Calculated properties

HfNb<sub>2</sub>Al (P2<sub>1</sub>/m) / r2SCAN / ρλ figure of merit along the worst transport axis 26.2 ×10⁻¹⁶ Ω m²
C<sub>14</sub>H<sub>11</sub>NO<sub>2</sub> (P-1) / r2SCAN+rVV10 / mean net atomic charge of C from Bader analysis 0.20 e / mean net atomic charge of H from Bader analysis 0.08 e / mean net atomic charge of O from Bader analysis -1.20 e / mean net atomic charge of N from Bader analysis -1.37 e
RhPt<sub>2</sub>Cu (I4/mmm) / r2SCAN / mean Rh Bader volume 13.8 Å^3 / mean Pt Bader volume 16.1 Å^3 / mean Cu Bader volume 10.0 Å^3
Y<sub>2</sub>CuAg (Fm-3m) / r2SCAN / volume-normalized absorption cross section of a small nanosphere in water (400–700 nm) 32 μm²/μm³ / volume-normalized absorption cross section of a small nanosphere in water (700–1350 nm) 7.1 μm²/μm³